| Compound | Case | Theory | Remark | log10 of the reactive sticking probability at 300 °C, assuming no blocking by the layer |
|---|---|---|---|---|
| dissociation of adsorbed CH₃CH(CH₃)OH into adsorbed CH₃CH(CH₂)OH and H on PF₃-precovered Ru(0001) (2.9 PF₃ per nm²) | in-plane cell area 1.02 nm² | harmonic transition-state theory on optB88-vdW//rev-vdW-DF2 | the same calculation in rev-vdW-DF2 missed its lab check on clean surfaces' barriers; any barrier to entering the layer is left out; may be too fast, as any rise to the separated fragments isn't counted | -0.1 |